DFT results

amorphous InGaZnO4, In atom (with a share of the trapped electrons; neighbours O at 2.10, 2.24 and 2.30 Å; nearest metal In at 2.99 Å; 3.11 Å from the defect) at interstitial H (charge -1; as a hydroxyl; nearest metals Zn at 2.4 Å, Ga at 2.4 Å, Zn at 2.7 Å, In at 3.1 Å and In at 3.3 Å) / r2SCAN meta-GGA (remark: such values missed their lab check, which had only other elements; a learned potential made the glass; metals trap two of the electrons, and in HSE06 such forms are almost never as stable as charge +1; includes a lasting rearrangement of the glass) / quadrupole coupling C_Q of ¹¹⁵In -272 MHz / field-gradient asymmetry η 0.44